DFT results

tetragonal BeNa2SiO4 [I-4] by r2SCANh => net magnetization 0.00 μ_B/atom
monoclinic UNa2F6 [P21/c] by r2SCAN+U (remark: the magnetic order is undecided) => maximum local moment m_max 1.67 Bohr magnetons, μ_0M_s 0.16 T, energy by which FM order is favored over the best competing order 0.0 meV per magnetic atom
tetragonal Cr2Cs9P4H5 [I4/mmm] by r2SCAN+rVV10 => net magnetization 0.00 μ_B/atom
tetragonal SrLi2GeS4 [I-42m] by HSE06 => calculated direct band gap 3.24 eV, density 2.99 g/cc, decomposition energy (negative if stable) -30 meV atom⁻¹ [observed: band gap 3.75 eV (tetragonal), density 3.027 g/cm³ (tetragonal, calculated from X-ray cell)]
Mn3SbTe2 [Cmcm] by r2SCAN => density 6.38 g/cc, atomisation energy per atom 3.17 eV atom⁻¹, N(EF) 0.27 per eV per atom
cubic AlTl2LiCl6 [Fm-3m] by r2SCAN+rVV10 => mean atomic volume 22.8 Å³/atom
monoclinic Lu3CN [C2/m] by HSE06 => mean atomic volume 17.6 Å³/atom
PtZr2Se6 [R-3], no spin by r2SCAN => mean atomic volume 25.9 Å³/atom
hexagonal NiGd2As2 [P63/mmc] by r2SCAN (remark: the magnetic order is undecided) => net magnetization 0.00 μ_B/atom
tetragonal zinc diselenide [P-421m] by r2SCAN+D4 => energy per unit area required to peel a layer from the bulk 17.3 meV Å⁻²
MgSiF6 [P312] by r2SCAN => electronic contribution to the dielectric constant from r2SCAN 1.95
orthorhombic CrFeCaO4 [Pnma] by r2SCAN+U => net magnetization 0.29 μ_B/atom
Ca4Mn3O7 [R3] by r2SCAN+U => density 4.13 g/cc
rhombohedral Sc2CF2 [R-3m] by HSE06 => calculated direct band gap 2.33 eV
tetragonal RhCrSbO6 [P42nm] by r2SCAN+U => net magnetization 0.22 μ_B/atom
tetragonal PdZr3 [I-42m] by r2SCAN => heat of formation -0.33 eV atom⁻¹
monoclinic thorium oxide difluoride [P21/m] by r2SCAN => heat of formation -4.31 eV atom⁻¹ [observed: ThOF2 (phase not stated): formation enthalpy -1663.8 kJ/mol (298 K)]
monoclinic Co2OF3 [P21] by r2SCAN+U => net magnetization 0.00 μ_B/atom
orthorhombic CrIn2Te3S [Pmmn] by r2SCAN => maximum local moment m_max 3.22 Bohr magnetons, μ_0M_s 0.00 T, abs((N_↑ − N_↓)/(N_↑ + N_↓)) at EF 0.0 %, energy by which FM order is favored over the best competing order -196 meV per magnetic atom
trigonal Th2PbO4F2 [P-3m1] by HSE06 => calculated direct band gap 5.55 eV
Cu8B24S13 [P1] by r2SCAN => electronic contribution to the dielectric constant from r2SCAN 7.11
brownmillerite-type C2A by DD-r2SCANH => calculated electronic band gap 6.94 eV
triclinic Mn7Cl12 [P1] by r2SCAN => maximum local moment m_max 4.38 Bohr magnetons, μ_0M_s 0.12 T
monoclinic ScSO4Br [C2/c] by G0W0@r2SCAN => calculated Eg,dir − Eg (G0W0, no excitonic effects) 0.00 eV